Calculations on monoclinic ScSO (space group Cm) with HSE06 hybrid DFT (remark: doubtful: it includes the strain energy of another functional's geometry) yield an energy of mixing from ScO2 and ScS2 in the C2/m structure of 104.4 meV/atom.